PBEsol+DMFT predicts that Ti₂AlInN in P2/c, No. 13 (2 + 2 superlattice) has a highest long-lived on-site d-electron moment in the paramagnetic (PM) phase of 0.120 μB, a largest equal-time local magnetic moment of any d shell of 1.559 μB and a quasiparticle mass renormalisation of 1.158.
PBEsol+DMFT predicts that a sheet of Ni2AsSe2 (two layers, turned 180°, Se over As) has a highest long-lived on-site d-electron moment in the paramagnetic (PM) phase of 0.071 μB, a largest equal-time local magnetic moment of any d shell of 1.044 μB and a quasiparticle mass renormalisation of 1.169.
PBEsol+DMFT predicts that orthorhombic SrCuO₂ has a highest long-lived on-site d-electron moment in the paramagnetic (PM) phase of 0.794 μB and a largest equal-time local magnetic moment of any d shell of 0.922 μB.
PBEsol+DMFT predicts that FePtMn₂Ni₄ in Amm2, No. 38 has a highest long-lived on-site d-electron moment in the paramagnetic (PM) phase of 3.441 μB and a largest equal-time local magnetic moment of any d shell of 3.628 μB.
PBEsol+DMFT predicts that HfVSe₄ in P3̄m1, No. 164 has a highest long-lived on-site d-electron moment in the paramagnetic (PM) phase of 1.098 μB, a largest equal-time local magnetic moment of any d shell of 2.039 μB and a quasiparticle mass renormalisation of 2.017.
PBEsol+DMFT predicts that SrCoPdGa in P2₁/m, No. 11 (2 + 2 superlattice) has a highest long-lived on-site d-electron moment in the paramagnetic (PM) phase of 0.878 μB, a largest equal-time local magnetic moment of any d shell of 1.558 μB and a quasiparticle mass renormalisation of 2.462.
PBEsol+DMFT predicts that CrFeNi₈ in P4/m, No. 83 (1 + 1 superlattice) has a highest long-lived on-site d-electron moment in the paramagnetic (PM) phase of 2.394 μB and a largest equal-time local magnetic moment of any d shell of 3.013 μB.
PBEsol+DMFT gives ScTiAu₂ in Pmm2, No. 25 (1 + 1 superlattice) a highest long-lived on-site d-electron moment in the paramagnetic (PM) phase of 0.584 μB, a largest equal-time local magnetic moment of any d shell of 1.747 μB and a quasiparticle mass renormalisation of 1.411.
PBEsol+DMFT gives MoS₂ in R3̄m, No. 166 a highest long-lived on-site d-electron moment in the paramagnetic (PM) phase of 0.059 μB, a largest equal-time local magnetic moment of any d shell of 1.763 μB and a quasiparticle mass renormalisation of 1.086.
PBEsol+DMFT gives CrMoGe2O4 in R-3m (1 + 1 superlattice) a highest long-lived on-site d-electron moment in the paramagnetic (PM) phase of 2.879 μB and a largest equal-time local magnetic moment of any d shell of 3.031 μB.
PBEsol+DMFT predicts that W₂HfVS₈ in Pma2, No. 28 (2 + 2 superlattice) has a highest long-lived on-site d-electron moment in the paramagnetic (PM) phase of 0.315 μB, a largest equal-time local magnetic moment of any d shell of 1.810 μB and a quasiparticle mass renormalisation of 1.112.
PBEsol+DMFT gives ordered Ta₀.₅Nb₀.₅N in Pbcm, No. 57 (2 + 2 superlattice) a highest long-lived on-site d-electron moment in the paramagnetic (PM) phase of 0.051 μB, a largest equal-time local magnetic moment of any d shell of 1.567 μB and a quasiparticle mass renormalisation of 1.038.
PBEsol+DMFT gives PdPbS in Pca2₁, No. 29 a highest long-lived on-site d-electron moment in the paramagnetic (PM) phase of 0.006 μB, a largest equal-time local magnetic moment of any d shell of 0.821 μB and a quasiparticle mass renormalisation of 1.028.
PBEsol+DMFT predicts that TaNbV4 in F-43m has a highest long-lived on-site d-electron moment in the paramagnetic (PM) phase of 0.232 μB, a largest equal-time local magnetic moment of any d shell of 1.882 μB and a quasiparticle mass renormalisation of 1.189.
PBEsol+DMFT gives Ni₂MnFe in P4/mmm, No. 123 (1 + 1 superlattice) (remark: not the ground state) a highest long-lived on-site d-electron moment in the paramagnetic (PM) phase of 2.756 μB and a largest equal-time local magnetic moment of any d shell of 3.158 μB.
PBEsol+DMFT predicts that Ir₂Co₂SiGe in P4/nmm, No. 129 (2 + 2 superlattice) has a highest long-lived on-site d-electron moment in the paramagnetic (PM) phase of 0.489 μB, a largest equal-time local magnetic moment of any d shell of 1.481 μB and a quasiparticle mass renormalisation of 1.461.